Simulation summary

* complexation equilibrium [Pt(C2O4)(H2O)2](aq) + C2O4²⁻(aq) ⇌ [Pt(C2O4)2]²⁻(aq) + 2 H2O, ligand, in any protonation state: oxalate: r2SCAN-D4/SMD//B3LYP-D4 with 12 explicit outer waters (remark: the same calculation in ωB97M-V/SMD missed its lab check; the method's mean absolute error on like measurements is 2.9 log units) log₁₀ K_bind (25 °C) 4.7
* monoclinic zirconia [P2_1/c, #14], palladium incorporated on the zirconium sublattice, N↑ − N↓ equivalent to 1 μB at q = -3 and 0 μB at q = -4: HSE06 (remark: it has rearranged away from the named sites; a lower electronic state was found; the carrier changes its orbital on the way; one vibration describes it poorly; such barriers missed their lab check, and real ones can be far lower) classical electron-capture energy barrier from the crossing of the configuration-coordinate curves, initial charge -3 0.71 eV, non-radiative electron-capture barrier by Marcus theory, starting from charge state -3 0.16 eV
* clean Mo(110), surface Mo atom (bonded to 10 Mo, and to Cl of the adsorbate; level with the adsorbate-free surface's top heavy atom; one of 4 alike) beside reacted AlMeCl2 (split into CH3Al (on Mo) and 2 × Cl (on Mo)), surface coverage 0.89 nm⁻²: RPBE ΔSCF on r2SCAN+rVV10 geometries (remark: its lab check passed, but had no case like this; other products may be lower) E_B(Mo 3d5/2) (E_F = 0, calibrated to one experimental line) 227.72 eV, Mo 3d5/2 chemical shift referenced to the substrate's own Mo 3d5/2 line -0.17 eV
* CH3CH(CH3)OH adsorbed on the Si/Ti-terminated Ti5Si3(0001) surface: RPBE//rev-vdW-DF2 (remark: the same calculation in rev-vdW-DF2 missed its lab check on binding energies; the program warned about an electronic state) ΔG of adsorption at 200 °C and a pressure of 10 Pa, harmonic adsorbate model 0.75 eV, ΔG of adsorption at 300 °C and a pressure of 10 Pa, harmonic adsorbate model 1.00 eV, ΔG of adsorption at 400 °C and a pressure of 10 Pa, harmonic adsorbate model 1.24 eV
* amorphous Ga2O3 (a-Ga2O3), Ga atom (bonded to 4 O at 1.83 to 1.90 Å), undefected host, quenched structure no. 5: LAK on r2SCAN geometries (remark: such values missed their lab check; a learned potential made the glass) ⁷¹Ga quadrupole coupling constant (C_Q) 8.1 MHz
* hydroxylated α-cristobalite SiO2(101) (single silanols, 4.9 OH/nm²), band of the O-H stretch of hydrogen-bonded OH bonded to Si (one mode per cell) at the reacting site after the step O-SiMe3* + AlCl3 → O-AlCl2* + SiMe3Cl (earlier: SiMe3(NMe2) binds at O-H and loses NMe2 as HNMe2), A_cell = 1.6 nm²: PBEsol (remark: not checked against measurements; the product may have lower forms; rough, from few k-points) infrared band strength per cell, summed over the two in-plane axes 450 km/mol
* the reactant complex of the gas-phase abstraction Rh(EtCp)(chd) + CH3 → Rh(cyclo[CH2CHCHCHCHCH])(EtCp) + CH4, doublet; chd: 1,3-cyclohexadiene: ωB97X-D3(BJ) entropy change from the isolated reactants at 298 K and 1 bar -92.7 J/(mol K), sum of Hirshfeld charges on the atoms of the first reactant 0.00 e, net spin population on the first reactant fragment 0.02
* HfO2 in the tetragonal P42/nmc structure with Gd replacing 12.5% of the cations and F replacing 6.25% of the anions, fully relaxed Hf28Gd4O60F4 supercell, one special quasi-random structure: r2SCAN+rVV10 (remark: the tetragonal cell is distorted, and is tetragonal only on average) V per cation 34.10 Å³
* entrance-channel complex of the gas-phase HfH(CH3O)3 + AlH3 → HfH2(CH3O)2 + AlH2(CH3O) exchange reaction, spin multiplicity 1: PW6B95-D3(BJ)//ωB97X-D3(BJ) (remark: not checked against measurements) enthalpy relative to the separated reactants at 298 K -133.0 kJ/mol
* anatase titanium dioxide, calcium interstitial migration, path: the lowest for long-range travel, charge +2: PBEsol (remark: a rival form or path lies close; not checked against measurements) migration volume (positive if pressure raises the barrier) 3.6 Å³, strain derivative of the migration barrier for biaxial strain in the (001) plane (tensile positive) -18 meV/%, lowest (signed) strain coefficient of the migration energy among orientations, under uniaxial tension along [100] -165 meV/%, upper limit over orientations of the slope of hopping barrier versus tensile strain, uniaxial loading along [100] 150 meV/%
* fluorinated α-Al2O3(1-102) surface with terminal and bridging F densities of 8.2 and 8.2 per nm², surface F atom (bonded to Al, and to Hf of the adsorbate; 0.1 Å below the adsorbate-free surface's top heavy atom; F-Al 1.73 Å, F-adsorbate Hf 2.19 Å) beside reacted HfCl4 (split into Cl3Hf (on F) and Cl (on Al)), surface coverage 0.82 nm⁻²: r2SCAN on r2SCAN+rVV10 geometries (remark: the surface is metastable, as it has a lower form; other products may be lower) Bader charge on F in the ground state -0.83 e, final-state partial charge on F from Bader analysis, including the charge of the core hole -0.03 e
* diamond-cubic Ge [Fd-3m], Co on Ge's site, at the measured lattice, charge -1, spin 1, about C3v symmetry, nucleus: Ge with 4 Ge at 2.45 to 2.47 Å, 3.97 Å from the atom with the most spin, mean of 3 alike: HSE06 (remark: sensitive to the k-mesh) net spin within the atom's Voronoi cell -0.006 electrons, s-orbital spin population in the atom's PAW sphere 0.003 electrons, site-projected net spin of p character (PAW sphere) -0.005 electrons, N_d↑ − N_d↓ in the atom's PAW sphere -0.001 electrons
* CNH2 adsorbed on the Pt(111) surface: r2SCAN+rVV10//rev-vdW-DF2 (remark: the same calculation in rev-vdW-DF2 missed its lab check) formation energy E_f with respect to gaseous CH4, NH3 and H2 0.55 eV
* cubic tantalum nitride [Fm-3m, #225], free-standing [110] nanowire (d = 0.42 nm), 4-atom Ta2N2 repeat unit, axial transport at 300 K: PBEsol on rescaled r2SCAN geometries (remark: not checked against measurements; another spin state competes) Sharvin conductance 2.00 G₀, ballistic conductance normalised to cross-sectional area 1.14 ×10¹⁵ S/m², conductance per unit cross section relative to bulk in the ballistic limit 0.686, conductivity relative to bulk at the same constant relaxation time 0.375, relative contribution of the majority spin channel to the total ballistic conductance 68 %
* AgCl(100), reaction Ag* + Cl* + HBr(g) → AgBr* + HCl(g) at a top Ag atom (originally bonded to 4 Cl), 1.81 nm² cell: ωB97M-V//r2SCAN+rVV10 (remark: not checked against measurements; the whole slab distorted, so it may not be the real surface) ligand-uptake reaction energy -0.31 eV
* β-Si3N4(0001) carrying 6.0 F nm⁻² and 6.0 NH nm⁻², C atom (in CH3; bonded to 3 H, and to Si of the surface) of reacted HfCp2Me2 (split into C11H13FHf (with F from the slab, with no bond to the surface) and CH3 (on Si)), surface coverage 0.67 nm⁻²: r2SCAN ΔSCF on r2SCAN+rVV10 geometries (remark: its lab check passed, but had no case like this; other products may be lower) BE(C 1s) relative to E_vac of the surface prior to adsorption (single-line experimental calibration) 289.37 eV
* (2×1)-reconstructed Si(100) surface with each dimer atom capped by one F, surface F atom (bonded to Si, and to Al of the adsorbate; 0.1 Å above the adsorbate-free surface's top heavy atom) beside intact adsorbed AlCl3, surface coverage 0.85 nm⁻²: PBEsol ΔSCF on r2SCAN+rVV10 geometries (remark: its lab check passed, but had no case like this; at best metastable, as a reacted form is lower) BE(F 1s) relative to E_vac of the surface prior to adsorption (single-line experimental calibration) 693.28 eV
* the product complex of the gas-phase ligand exchange Ta((CH3)3CN)(N(CH3)2)3 + SiH(CH3)3 → TaH((CH3)3CN)(N(CH3)2)2 + Si(CH3)3(N(CH3)2), singlet: PW6B95-D3(BJ)//ωB97X-D3(BJ) (remark: not checked against measurements) enthalpy relative to the separated reactants at 298 K -4.1 kJ/mol
* a-InGaO (In:Ga = 1:5), O atom (bonded to 3 Ga; 3.20 Å from the defect) at an O vacancy (charge +2; the missing O was bonded to 1 In and 2 Ga; nearest metals Ga at 2.2 Å, In at 2.3 Å, Ga at 2.7 Å, Ga at 2.9 Å and Ga at 3.3 Å): HSE06 on r2SCAN geometries (remark: such values missed their lab check; a learned potential made the glass) nuclear quadrupole coupling constant C_Q of ¹⁷O 5.69 MHz
* a-InZnO (In:Zn = 1:1), O atom (neighbours Zn at 1.91 Å (which has 4 O), In at 2.12 Å (5 O), In at 2.13 Å (6 O), In at 2.52 Å (4 O); 3.52 Å from the defect) at an O vacancy holding one H (charge -1; as H on metal; the missing O was bonded to 3 In; nearest metals In at 2.1 Å, In at 2.2 Å, In at 2.3 Å, Zn at 3.1 Å and Zn at 3.2 Å): r2SCAN (remark: not checked against measurements; a learned potential made the glass; it may ionize in a larger cell; metals trap two of the electrons, and in HSE06 such forms are almost never as stable as charge +1; without the cell's charged background, about 0.2 eV higher per unit of positive charge; with the core hole its sign may differ) initial-state contribution to the O 1s binding energy shift from the average over O atoms in the defect-free film -0.23 eV, initial-state ΔBE(O 1s) vs. the same atom without the defect -0.69 eV
* amorphous SiOₓ with x = 1.75 (modelled as Si40O70), reaction Si-Si + NH3 → Si-NH2 + H-Si of one molecule with one Si-Si bond, at one 2.35 Å bond picked as typical, with the attacked Si bonded to 3 O and 1 Si, and the leaving Si to 3 O and 1 Si at angles of 102°, 103° and 132° to the bond, at the transition state: r2SCAN+rVV10 (remark: the glass is a bond-switching model; other bonds change too) QTAIM charge of the attacked Si center 3.12 e, Bader charge of the leaving silicon 2.67 e, Bader effective charge of the N atom originating from the molecule -1.46 e, Bader charge on the transferred H atom -0.31 e
* the gas-phase dissociative ionization e⁻ + SnCl3(NMe2) → SnCl2(NMe2)⁺ + Cl + 2 e⁻: CCSD(T)//ωB97X-D3(BJ) (remark: not checked against measurements) 0 K thermochemical threshold energy 11.24 eV
* substitutional Nb on the Ta site in amorphous Ta39Al14N47, unweighted average over sites: r2SCAN (remark: not checked against measurements; a learned potential made the glass) substitutional energy with respect to bulk niobium and bulk tantalum -0.06 eV
* WSi2 [I4/mmm], free-standing 1.14 nm thick (110) film, 5 atomic layers, with 5.6 H atoms/nm² adsorbed in an ordered layer on the top face: r2SCAN (remark: this method missed its lab check on elements' work functions) mean work function φ (upper and lower surfaces) 4.72 eV